Calculated properties

bare Cu(111) surface, trihydrido(trimethylamine)aluminium adsorbed, 0.88 nm² surface unit cell
functional: rev-vdW-DF2//r2SCAN+rVV10
remark: this method missed its lab check on desorption
ΔE_ads for the molecularly adsorbed state (negative = stable): -1.48 eV

reaction RhCp(CO)2* → Rh(cyclo[CCHCHCHCH])(CO)2* + H* on Rh(211)
functional: harmonic transition-state theory on rev-vdW-DF2
remark: this method missed its lab check on barriers; the barrier may be too low, as DFT didn't follow the whole path; it probably has a faster way to split
log10 of the site-normalized backward rate constant in s⁻¹ at unit coverages, 300 °C: 8.9
log10 of the probability of reaction per surface impingement from the gas at 300 °C: 0.0

amorphous In-Ga-Zn oxide (In:Ga:Zn = 1:3:2), In atom (neighbours O at 2.06, 2.06, 2.07, 2.23 and 2.38 Å; nearest metal Ga at 3.05 Å; 3.43 Å from the defect) at an O vacancy (charge +1; the missing O was bonded to 1 In, 1 Ga and 1 Zn; nearest metals Ga at 1.7 Å, Zn at 2.0 Å, In at 2.5 Å, Ga at 3.1 Å and In at 3.4 Å)
functional: HSE06 on r2SCAN geometries
remark: a learned potential made the glass; this form is never the stable one in HSE06
s-channel spin population in the atom's projector augmented-wave sphere: -0.001 electrons
p-orbital spin population in the atom's PAW sphere: -0.002 electrons
d spin density integrated over the atom's PAW sphere: 0.000 electrons

amorphous hydrogenated silicon carbonitride (a-SiCN:H) containing 39 at.% hydrogen (Si36N22C28H54 model), reaction Si-C + H2S → Si-SH + H-C of one molecule with one Si-C bond, at the saddle point for one representative bond, initial d(Si–C) = 1.84 Å, attacked Si bound to 2 N + 2 C, leaving C to 2 H + 2 Si, initial angles to the bond at C = 106°, 113°, 114°
functional: r2SCAN+rVV10
remark: the glass is a bond-switching model
imaginary frequency (rest of the glass fixed): 273 cm^-1
leaving-group distance d(Si–C_lg) at the attacked Si: 2.18 Å
Si–S distance (attacked atom to the molecule's S): 2.79 Å
internuclear distance r from the transferred H to the S of the attacking molecule: 1.94 Å
distance d(C–H) between the leaving and transferred atoms: 1.22 Å